We ran HSE06 (on a learned potential's structures, which DFT didn't relax again where its forces were small, with any size correction from that potential's own relaxations, and in HSE06's lattice) on magnesium vanadium oxide (Mg4VO5) in I4/m, No. 87 (ion: Na, by: interstitial, directions: 1) (remark: here with no correction for the supercell's size) and found that its migration barrier for interstitial Na along the easiest path, by HSE06 is 0.475 eV.